Calculated properties

| formula | symmetry | functional | formation energy [eV per atom] |
|---|---|---|---|
| MnSbO3 | R3m | DFT (PBEsol) | -1.48 |